| crystal | space group | case | functional | result |
|---|---|---|---|---|
| (010)-oriented orthorhombic Th3Si5Te surface | Ama2 | - | r²SCAN+rVV10 | E_surf 0.35 J/m^2 |
| hexagonal SnTaSe2 | P-6m2 | - | DFT (r2SCAN) | atomic volume 23.6 Å³ per atom |
| (110)-oriented alpha-pentatantalum trisilicide surface | I4/mcm | - | r²SCAN+rVV10 | E_surf 3.14 J/m^2 |
| cubic Y2Pt2O7 | Fd-3m | - | DFT (r2SCAN) | ΔEf -2.25 eV atom⁻¹ |
| rhombohedral Ca2Pt3Ga | R-3m | - | DFT (r2SCAN) | atomic volume 18.5 Å³ per atom |
| ZrIr5AuAl3 | P4/mmm | (113) surface | DFT (r2SCAN) | work function 4.55 eV |
| LiMgHf2Al2 | P-4m2 | - | DFT (PBE) | atomic volume 19.3 Å³ per atom |
| rhombohedral Li2Ni2O3 | R-3m | - | DFT (r2SCAN) | ΔEf -1.51 eV atom⁻¹ |